{"compound": "ThSi2-type YSi2", "method": "PBEsol", "density of states N(E) averaged over approximately EF ± 0.2 eV [states/eV per atom]": 0.409}
{"compound": "Ba2FeF6", "space_group": "I4/mmm, tetragonal", "method": "PBEsol", "atomic volume [A^3/atom]": 14.9}
{"compound": "Sb4SeS2", "space_group": "R-3m", "method": "rVV10", "Voigt–Reuss–Hill shear modulus [GPa]": 21.30, "VRH Young's modulus [GPa]": 54.37, "C11 [GPa]": 85.03, "C12 [GPa]": 31.15, "C13 [GPa]": 27.96, "C33 [GPa]": 42.82}
{"compound": "TiSiO4", "space_group": "Cmmm, orthorhombic", "measured": "Ti0.5Si0.5O2 (alloy): static permittivity = 23 (sol-gel film calcined at 600 C, 0.5 kHz to 13 MHz, approximate)", "method": "PBEsol", "remark": "doubtful", "static εr": 103.4}